Simulation summary

| Formula | Symmetry | Case | measured | Method | Remark | Result |
|---|---|---|---|---|---|---|
| ordered Hf₀.₅Zr₀.₅O₂ | R3̄m, No. 166 | - | - | PBEsol | - | lattice parameter along the a axis 3.572 angstrom; c-axis lattice parameter 17.50 angstrom; ρ 8.598 g/cc; mean nearest-neighbour distance 2.182 angstrom; shortest O–neighbor distance in the first coordination shell 2.179 angstrom; longest center-to-vertex distance in the O coordination polyhedron 2.197 angstrom |
| ordered Ba₀.₅Sr₀.₅TiO₃ | P4/mmm, No. 123 | - | - | r2SCAN | - | mean atomic volume 12 Å³/atom |
| Li₃BaGaTe₄ | P4̄3m, No. 215 | - | - | r2SCAN | - | calculated band-gap energy 1.6 eV |
| Sn₃Si₄C₅Ge₂ | Cm, No. 8 | - | - | r2SCAN | - | heat of formation 0.4 eV per atom |
| KLaTi2O6 | Amm2 | +2% uniaxial strain along [001], other dimensions held | - | PBE | - | softest optical mode frequency at q = 0 (negative if unstable) 67.82 1/cm; mean clamped-ion dielectric constant 5.882; isotropically averaged refractive index n(λ → ∞) 2.425 |
| HfSnSe₂Te₂ | - | sheet, +2.4% in-plane biaxial strain | - | PBE | doubtful | mean density of states in a window of roughly ±0.2 eV centred on EF 0.223 states/eV per atom |
| InCo3Ga2O9 | Cmcm | - | - | PBE+U | - | largest single-site spin moment (m_max) 2.960 μ_B |
| La₂CoNiS₆ | R3̄, No. 148 | - | - | MACE-MPA-0 (machine-learned potential) | - | softest optical mode frequency at q = 0 (negative if unstable) 81.34 1/cm |
| ZrMo₃Fe₃Si₆ | Cmm2, No. 35 | at 5 GPa | - | PBE | not the ground state | net magnetization 0.5 Bohr magnetons per atom |
| CuAl₃ | C2/m, No. 12 | ε = +2.4% along [100], all other strain components zero | - | PBEsol | - | calculated band-gap energy 0.0 eV |
| TaGe₂Sb | R3m, No. 160 | +3% (0001) biaxial strain | - | PBEsol | - | mean atomic volume 21 Å³/atom |
| Cs₂LiBiBr₆ | Fm3̄m, No. 225 | - | - | PBE | - | mean atomic volume 36 Å³/atom |
| MoSiC2 | P3m1 | +0.8% biaxial strain in the (10-10) plane | - | LDA | - | calculated band-gap energy 0.0 eV |
| PtLiSi | F-43m | +3% biaxial strain in the (001) plane | - | LDA | without LO-TO splitting | highest Γ-point phonon frequency 458 1/cm |
| ordered In₀.₅Ga₀.₂₅Al₀.₂₅Sb | P4̄2m, No. 111 | - | - | MACE-MPA-0 (machine-learned potential) | - | isotropic shear modulus μ (Hill approximation) 20.73 GPa; Young's modulus E in the Hill approximation 54.03 GPa; C11 62.17 GPa; C12 36.70 GPa; C13 37.69 GPa; C33 63.56 GPa |
| zinc-blende InP | - | +2% (001) biaxial strain | - | GFN1-xTB (tight binding) | - | strain energy Es 4.953 meV atom⁻¹; direction-averaged in-plane stress σip (positive for tension) 1.495 GPa |
| PbGe₉ | R3m, No. 160 | - | - | PBEsol | - | heat of formation 0.1 eV per atom |
| SnCuPF | P4/mmm, No. 123 | +4.5% shear deformation between [001] and [100] | - | PBE | - | mean nearest-neighbour distance 2.264 angstrom; shortest Sn–neighbor distance in the first coordination shell 2.264 angstrom; longest center-to-vertex distance in the Sn coordination polyhedron 2.264 angstrom |
| In2ScAlN4 | Cm | - | - | r²SCAN+rVV10 | - | directionally averaged hole effective mass (harmonic mean) 1.351 m_0 |
| GeSi4C4Sn | Imm2 | -1% biaxial strain in the (001) plane | - | LDA | - | mean density of states in a window of roughly ±0.2 eV centred on EF 0.099 states/eV per atom; direction-averaged in-plane stress σip (positive for tension) -3.081 GPa |
| La₆ZnSnC₂ | P4/mmm, No. 123 | - | - | PBEsol | - | ρ 6.404 g/cc; mean nearest-neighbour distance 2.773 angstrom; lattice parameter along the a axis 5.133 angstrom; c-axis lattice parameter 10.25 angstrom; mean distance between the tin site and the 12 closest atoms 3.646 angstrom |
| beta-Si₃N₄ | - | ε = +3% along [0001], all other strain components zero | unstrained Si3N4 (amorphous): band gap 5.0 eV (298 K) | PBEsol | - | calculated band-gap energy 3.6 eV |
| cotunnite-type SrH₂ | Pnma, No. 62 | -3.6% (001) biaxial strain | - | TPSS | - | calculated minimum direct band gap 4.087 eV |
| Al₃P₂As | Imm2, No. 44 | - | - | HSE06@PBE | - | calculated minimum direct band gap 2.256 eV |